Calculated properties

InNa2SbIBr5 [P1, no. 1] by PET-MAD-S 1.6 (machine-learned potential) => volume 34.5 Å³/atom
SrZn2F6 [C2/m], +2.4% biaxial strain in the (001) plane by SevenNet-l3i5+D3(BJ) (machine-learned potential) => volume 15.4 Å³/atom
AuPd3Ca2 [R-3m, no. 166] by MACE-MPA-0 (machine-learned potential) => volume 19.9 Å³/atom
VNbMnO6 [P1, no. 1] by SevenNet-l3i5 (machine-learned potential) => volume 14.9 Å³/atom